## Ti6Ir5 (Cmmm), (010) surface, 19.0 Å thick film
vdW-DF3-opt1 results
DOS near E_F (about ±0.2 eV): 0.781 states/eV per atom

## cobalt diselenide (C2/m), (001) surface, 8.0 Å thick film
HSE06 results
remark: doubtful: it includes the strain energy of another functional's geometry
surface energy γ: 0.78 J/m²

## RhCoAl2 (Fm-3m), (110) surface, 12.3 Å thick film
HSE06 results
work function φ: 4.83 eV

## La4GeTe3 (Cmmm), As replacing Ge (As_Ge), substitution level 1/4
r²SCAN results
ΔE_sub: -1.35 eV

## AsO2 (Pnma)
r²SCAN+D4 results
calculated energy gap: 4.45 eV

## Ta2W4CN5 (P3m1)
TPSS results
DOS near E_F (about ±0.4 eV): 0.336 states/eV per atom

## In6Ga2TeSe7 (Cm)
r²SCAN+D3(BJ) results
calculated direct band gap: 0.844 eV

## TlSnCl3 (R-3), neutral Tl vacancy, 30-atom cell, from the pure elements
HSE06 results
remark: doubtful: it includes the strain energy of another functional's geometry
defect formation enthalpy ΔH_f: 2.02 eV

## NbWMoSe6 (Cm), As substituting for Se (site 3 of 6), 1 in 18
r²SCAN+SOC results
DOS near E_F (about ±0.4 eV): 0.381 states/eV per atom

## Ga2Al3P5 (Cm)
SCAN results
absorption edge at α = 10 μm⁻¹: 3.400 eV
reflectivity R(λ = 589 nm): 27.15 %
refractive index at 589 nm: 3.176
extinction coefficient at 589 nm: 0.000
refractive index at 193 nm: 1.589
extinction coefficient at 193 nm: 3.037

## SrCaAg (C2/m), (001) surface, 21.7 Å thick film
PBEsol+D3(BJ) results
remark: doubtful: it includes the strain energy of another functional's geometry
surface energy γ: 0.78 J/m²

## NaPrS2 (R-3m), (11-20) surface, 6.1 Å thick film
PBEsol results
surface energy γ: 0.85 J/m²

## Y2IrNi (P2_1/m), (100) surface, 5.2 Å thick film
HSE12+SOC results
remark: doubtful: it includes the strain energy of another functional's geometry
surface energy γ: 0.94 J/m²

## Au3InAl (P21/m), (001) surface, 16.1 Å film
r²SCAN results
surface energy γ: 0.59 J/m²

## Cs2AgCoI5Cl (Cm)
PBEsol results
formation energy referenced to the P-3m1 phases of Cs2AgCoCl6 and Cs2AgCoI6: 4.622 meV/atom

## SrIr2B2 (Fddd)
v2-sregTM results
DOS near E_F (about ±0.4 eV): 0.187 states/eV per atom

## HfTi4S4Se6 (P3m1), Sb replacing Ti (Sb_Ti) (site 2 of 4), dopant: Sb, 6.25%
r²SCAN-L results
DOS near E_F (about ±0.4 eV): 0.317 states/eV per atom

## fluorite-type CoSi2 (Fm-3m), In substituting for Co, 1 in 16
PET-OMat-S (machine-learned potential) results
ΔE_sub: 3.90 eV

## KNa2SbCl6 (R3), neutral Cl self-interstitial (Cl_i), 30 atoms/cell
HSE06 results
remark: doubtful: the run may have ended in a false, metastable or unconverged electronic or spin state
calculated maximum bandgap in the neighbourhood of the Fermi energy: 3.363 eV
calculated energy gap between occupied and unoccupied states: 0.000 eV
total magnetization of the cell: 0.000 Bohr magnetons
highest spin moment of any atom: 0.000 Bohr magnetons

## MnFe2C (P2_1/c)
r²SCAN results
magnetization M: 1.54 μ_B/atom

## MgHg2SSe2 (Cmc2_1), (100) surface, 12.7 Å thick film
PBEsol results
calculated direct band gap: 1.175 eV

## K5Rb3Th2Se8 (P1)
SevenNet-0 (machine-learned potential) results
volume per atom: 39.0 A^3/atom

## TaTi2O6 (P-31m), (11-20) surface, 5.0 Å thick film
PBEsol results
calculated energy gap: 0.00 eV

## Sb2SSeTe, Pb replacing Sb (Pb_Sb) (site 4 of 6) in a sheet, substitution level 1/18
LDA results
remark: doubtful: the cells may differ in a second way, such as a distortion that only some of them made, so their differences needn't come from the stated change
work function φ: 5.63 eV